DFT results

Q: What does r2SCAN+rVV10 give for ScNdTe$_{3}$ (space group No. 63) (spin polarization neglected)?
A: The atomic volume is 30.3 Å³ per atom.

Task: estimate the Boltzmann equation in PET-MAD, on a structure that the potential relaxed and DFT didn't result for Be$_{2}$SiO$_{4}$ (space group No. 31) (temperature: 300).
Answer: relative weight of the Wigner coherence term in κ$_{lat}$ at room temperature (BTE with an ML interatomic potential) 0.37 %, proportion of heat-carrying phonon scattering due to 4-phonon interactions at room temperature (Peierls-Boltzmann equation, machine-learning force field) 2.0 %, cutoff MFP giving half of the total lattice thermal conductivity at room temperature by the BTE with a machine-learned force field 144.8 nm, phonon thermal conductivity along a at room temperature from the BTE with MLIP force constants 61.04 W/(m K), κ$_{lat}$ along the b axis at room temperature from the phonon Boltzmann equation with a machine-learned potential 79.06 W/(m K) and c-axis lattice thermal conductivity at room temperature from the Boltzmann transport equation with a machine-learned potential 95.15 W/(m K)

Task: estimate the r2SCAN+rVV10 result for MgBaSb$_{2}$ (space group No. 62).
Answer: mass density 5.19 g/cm^3, energy relative to the most stable decomposition products -5 meV per atom, energy of cohesion 3.35 eV atom⁻¹ and DOS at the Fermi level 0.01 per eV per atom

Task: estimate the r2SCAN+U, with Eu³⁺ and U = 5 eV result for CsEu2F7 (space group Cmmm) (U: 5, valence: 3).
Answer: top of the occupied 4f states (r2SCAN+U) -1.4 eV and lowest empty 4f level in r2SCAN+U 3.9 eV